Computed values

r2SCAN meta-GGA gives CaAgAl6 (P4/mmm) an energy of formation of -0.2 eV per atom.
DFT (PBEsol) gives Zn3Sc2Os (P4/mmm) an energy of formation of -0.3 eV per atom.
PET-OMAD-S (machine-learned potential) gives LaZrSi (P4/nmm) an energy of formation of -0.6 eV per atom.
DFT (PBEsol) predicts that Pb2AuI7 (P-1) has an energy of formation of -0.6 eV per atom.
optB86b-vdW predicts that MgCdNb2S7 (C2) (remark: doubtful: it includes the strain energy of another functional's geometry) has an energy of formation of -0.8 eV per atom.
HSE06 hybrid DFT gives InAl5AsSb5 (P3m1) an energy of formation of -0.3 eV per atom.
SevenNet-0 (machine-learned potential) gives FeZn (Pm-3m) an energy of formation of 0.1 eV per atom.
r2SCAN+D3(BJ)-ATM predicts that InSb3STe3Se2 (Cm) has an energy of formation of -0.3 eV per atom.